DFT results

crystal	space group	functional	remark	E_form [eV atom⁻¹]
Bi3SbS3	P21/m, No. 11	TPSS	doubtful: it includes the strain energy of another functional's geometry	-0.22